Computed values

(CH3)2NNH2 adsorbed on Mo(110) precovered with 1.1 PhMe per nm², slab area 1.75 × 10⁻¹⁴ cm² per cell; RPBE//rev-vdW-DF2 (remark: the same calculation in rev-vdW-DF2 missed its lab check on clean surfaces); adsorption energy (negative if bound): -0.37 eV
PH3 adsorbed on β-Si3N4(0001) with 6.0 Si-H and 6.0 NH per nm², coverage 0.67 per nm², intact; r²SCAN+rVV10 (remark: not checked against measurements); adsorption energy (negative if bound): -0.27 eV
MoO2Br2 adsorbed on Si-terminated Mo3Si(110) precovered with 7.4 Br per nm², 1.35 nm² cell; rev-vdW-DF2 (remark: this method missed its lab check on clean surfaces); adsorption energy (negative if bound): -0.36 eV
CH3CH2OH/Ru(0001) precovered with p-cymene at a density of 0.6 nm⁻², 1.59 nm² cell, cymene: p-cymene; optB88-vdW//rev-vdW-DF2 (remark: the same calculation in rev-vdW-DF2 missed its lab check on clean surfaces); adsorption energy (negative if bound): -0.81 eV